Computed values

compound  symmetry  case  method  result
WMo  Cmmm  -  LAK  average DOS within approximately ±0.2 eV of the Fermi level 0.446 states/eV per atom; mean Fermi speed 8.070 10⁵ m/s
Al3NiCoRu  #99  +2% biaxial strain in the (110) plane  LAK  average DOS within approximately ±0.2 eV of the Fermi level 0.330 states/eV per atom
In3HfN4  #221  -0.8% biaxial strain in the (110) plane  rVV10  average DOS within approximately ±0.2 eV of the Fermi level 0.277 states/eV per atom; E(ε) − E(0) 1.622 meV per atom; half-trace of the in-plane stress tensor (compression negative) -2.146 GPa
Al4N3P  #156  at 12 GPa  LDA  average DOS within approximately ±0.2 eV of the Fermi level 0.124 states/eV per atom
InLaCa2N  #123  -  r²SCAN  average DOS within approximately ±0.2 eV of the Fermi level 0.867 states/eV per atom; polarization-averaged intraband plasma energy 3.042 eV; basal-plane Drude plasma energy ħω_p 2.997 eV; Drude plasma energy ħω_p along the c axis 3.131 eV; ρ × λ (directional average) 18.93 10⁻¹⁶ Ω m²; in-plane ρ0 × λ (⊥ c) 21.66 10⁻¹⁶ Ω m²
W3Mo  #71  -  SCAN+rVV10  average DOS within approximately ±0.2 eV of the Fermi level 0.452 states/eV per atom; mean Fermi speed 7.851 10⁵ m/s
Al2Ru  #63  -  LDA  average DOS within approximately ±0.2 eV of the Fermi level 0.365 states/eV per atom; energy relative to the I4/mmm phase 58.73 meV per atom
V2ZrC2  #166  -  r²SCAN+SOC  average DOS within approximately ±0.2 eV of the Fermi level 0.377 states/eV per atom